Calculated properties

- clean Ni(111), ordered monolayer of the phosphonic acid C10H6F17O3P (R-PO(OH)2 → RPO3H* + ½ H2, R = 1H,1H,2H,2H-perfluorodecyl), 2.75 × 10¹⁴ molecules/cm², 1 per cell: BEEF-vdW on rev-vdW-DF2 geometries (remark: not checked against measurements; uncertain by about 0.2 μB) adsorption-induced change in the spin magnetic moment of the ferromagnetic slab 0.1 μB per molecule